Computed values

Calculations on the reaction AlH₃* + ScBr₃* → AlH₃Br* + ScBr₂* on the Al/Sc-terminated Al₃Sc(111) surface with harmonic transition-state theory on r²SCAN+rVV10//rev-vdW-DF2 (remark: the same calculation in rev-vdW-DF2 missed its lab check on barriers; the saddle is only one stage's, and another may be higher; DFT didn't follow the whole path) yield a log10 of the forward rate constant in s⁻¹ (200 °C, per site at unit coverages) of -0.2, a log10 of the forward rate constant in s⁻¹ (300 °C, per site at unit coverages) of 2.2 and a log10 of the forward rate constant in s⁻¹ (400 °C, per site at unit coverages) of 4.0.

With GGA-PBEsol, we obtain for Ti at the Σ11 (113)[1-10] symmetric tilt grain boundary in fcc Rh (one solute atom per 0.84 nm²) (remark: only its sign in r2SCAN was checked against measurements) a Rice-Wang change in the work of separation per solute atom (negative if embrittling) (solute at its most stable site on either fracture surface) of -0.06 eV.

Calculations on the Ag vacancy at the 1/2⟨110⟩ edge dislocation line in Ag (elemental silver) (space group Fm-3m) (slip vector 1/2⟨110⟩ on (111), line sense along ⟨112⟩, one defect per 9.9 Å of dislocation length) with GGA-PBEsol (remark: the same calculation in r2SCAN missed its lab check) yield a binding energy to the dislocation (positive if they attract) of 0.27 eV.

Calculations on the Ir + Tl system (two neutral atoms in free space) (lowest potential curve found, separated-atom asymptote set to zero) with scalar-relativistic Hartree-Fock (remark: not checked against measurements; lacks spin-orbit coupling, which matters here) yield an interaction energy (1.2 Å apart) of 154.5 eV, an interaction energy (1.3 Å apart) of 102.2 eV, an interaction energy (1.4 Å apart) of 68.01 eV, an interaction energy (1.5 Å apart) of 45.41 eV, an interaction energy (1.6 Å apart) of 30.35 eV and an interaction energy (1.8 Å apart) of 13.02 eV.